| crystal | case | method | remark | quadrupole coupling C_Q of ⁷¹Ga [MHz] |
|---|---|---|---|---|
| a-Ga-Zn-O (cation ratio Ga:Zn = 1:1) | Ga atom (bonded to 3 O and 2 H; to 4 O without the defect; 1.87 Å from the defect) at an O vacancy holding two H (charge 0; as two H on metals; the missing O was bonded to 2 Ga and 1 Zn; nearest metals Ga at 1.8 Å, Ga at 1.9 Å, Zn at 2.4 Å, Zn at 2.6 Å and Ga at 3.4 Å) | LAK on r²SCAN geometries | such values missed their lab check; a learned potential made the glass; includes a lasting rearrangement of the glass | 34.8 |
| amorphous In-Ga oxide (In:Ga = 1:1) | Ga atom (bonded to 3 O and 1 H; to 4 O without the defect; 1.75 Å from the defect) at an O vacancy holding two H (charge +2; as one H on metal and a hydroxyl; the missing O was bonded to 3 Ga; nearest metals Ga at 1.9 Å, Ga at 2.0 Å, Ga at 2.4 Å, In at 3.3 Å and Ga at 3.3 Å) | HSE06 on r²SCAN geometries | such values missed their lab check; a learned potential made the glass | 28.2 |